Computed values

We ran rev-vdW-DF2//r2SCAN+rVV10 on the reaction 1/2 I2(g) → I(surface) on I-adsorbed Ir(111) (θ = 7.9 I/nm², initially adsorbate-free surface) (0.76 nm^2 surface supercell) (remark: r2SCAN+rVV10 missed its lab check) and found that its mean reaction energy (from zero up to this coverage) is -1.29 eV and its mean reaction energy (from 5.2 per nm² up to this coverage) is -0.21 eV. We ran transition-state theory on ωB97M-V//r2SCAN+rVV10 on the reaction O-H* + HfCp2Me2 → O-Hf(C5H5)2Me* + CH4 (HfCp2Me2 = bis(cyclopentadienyl)dimethylhafnium) at a full inhibitor layer of bis(dimethylamino)dimethylsilane (bound by SiMe2(NMe2)2 + H* → SiC4H12N* + C2H7N; 1.7 per nm²), less one molecule per cell, on a-HfO2 (6.7 OH/nm²) (1.19 nm² periodic slab, gas held at 10 Pa) (remark: not checked against measurements; one patch of a glass that a learned potential made; with estimated vibrations) and found that its log10 of the net rate per site in s⁻¹, ignoring competing reactions (150 °C) is -3.0, its log10 of the net rate per site in s⁻¹, ignoring competing reactions (250 °C) is -2.5 and its log10 of the net rate per site in s⁻¹, ignoring competing reactions (350 °C) is -2.6. When Al_6 cluster on the bare buckled-dimer Si(100) surface in its p(2×2) cell (unreacted with the surface) is calculated with HSE06+D3(BJ)//r2SCAN+rVV10 (remark: the same calculation in r2SCAN+rVV10 missed its lab check; the flat form isn't level), the energy of the heaped or upright form less the flat-lying form is 1.35 eV. We ran r2SCAN + Landauer transport on W at the bcc Mo Σ19(116)[1-10] STGB (substituted for Mo, areal solute concentration 1.63 atoms/nm²) (remark: this method missed its lab check on pure metals' clean boundaries; the solute hardly binds there; the solute's site lies off the boundary plane; may not be converged) and found that its specific resistance added to the clean boundary's is 0.017 fΩ m², its specific resistance is 0.868 fΩ m², its mean electron reflection probability is 51.7 % and its Landauer conductance per area is 0.5960 ×10¹⁵ S/m². We ran r2SCAN+rVV10 on r2SCAN geometries on the recoil ejection of Al from the surface of bare Al(100) (kick along the outward normal to the Al atom, which has 8 Al-Al bonds to the surface and is outermost, 1.27 nm² cell at 0 K) (remark: the same calculation in r2SCAN missed its lab check on differences between elements' cohesive energies) and found that its frozen-atom removal energy (to take neutral Al far away with every atom frozen) is 4.36 eV. We ran scalar-relativistic r2SCAN on a free pair of neutral fluorine and lutetium atoms (lowest state found, V(r)/(Z_1Z_2e²/4πε_0r)) (remark: not checked against measurements) and found that its screening function (0.2 Å apart) is 0.218, its screening function (0.25 Å apart) is 0.167, its screening function (0.3 Å apart) is 0.130, its screening function (0.35 Å apart) is 0.101, its screening function (0.4 Å apart) is 0.0787 and its screening function (0.45 Å apart) is 0.0626. We ran PBEsol (partly with r2SCAN force constants) + T-matrix and Boltzmann transport on beryllium-site indium in wurtzite BeO (defects of charge -1, no scattering by free electrons or holes, mean over crystal directions) (remark: the same calculation in r2SCAN missed its lab check on dopants that give free carriers; the defect's scattering is probably a little low; from a small supercell, whose images affect the defect strongly) and found that its threshold defect concentration (lowering the lattice thermal conductivity at 300 K by 10%) is 3e+18 cm⁻³ and its threshold defect concentration (lowering the lattice thermal conductivity at 300 K by 50%) is 3.6e+19 cm⁻³. We ran PBE0-D3(BJ) on the gas-phase reaction Si(NCO)4 + H2O → Si(NCO)3(OH) + HNCO (remark: not checked against measurements; the barrier from the reactants' complex may be much higher) and found that its activation enthalpy at 298 K (one step, from separated reactants) is 99.0 kJ/mol and its activation entropy at 298 K and 1 bar (one step, from separated reactants) is -157 J/(mol K). We ran rev-vdW-DF2 on the PF3 adsorbate on the Si termination of hexagonal MoSi2(10-11) (remark: this method missed its lab check) and found that its adsorption energy (negative if bound) is -1.07 eV and its formation energy (against HF(g), PH3(g) and H2(g)) is -2.47 eV. When copper in an interstitial position in trigonal Te (space group No. 152) (best-case growth conditions for incorporation, μ_Cu = -0.14 eV with the elemental standard state as zero) is calculated with r2SCAN+rVV10 with HSE06 band edges + a hydrogenic model with r2SCAN's band mass (remark: an unsure finite-size correction; a lower state may be missing; not checked against measurements), the formation energy with Fermi level at valence band top (charge 0) is 1.11 eV. When the reaction Si2H6* → 2 SiH3* on Si-terminated CoSi2(111) is calculated with harmonic transition-state theory on rev-vdW-DF2 (remark: this method missed its lab check on barriers), the log10 of the backward rate constant in s⁻¹ (300 °C, per site at unit coverages) is -6.9 and the log10 of the reaction probability per collision from the gas (300 °C) is -7.3. When an O vacancy near the interface of amorphous HfO2 on amorphous In2O3 (1.3 Å into the amorphous In2O3 from interface 1, at a site bonded to 1 Hf + 3 In) is calculated with HISS (remark: one site in one model; one charge is only metastable; the glass itself may hold the carrier; a nearby site is lower; a lower state of another sort isn't counted; not converged with the cell's size; a lower structure may be missing; the same calculation in HSE06 missed its lab check), the transition level above valence band of amorphous In2O3 (+2/0) is 3.81 eV.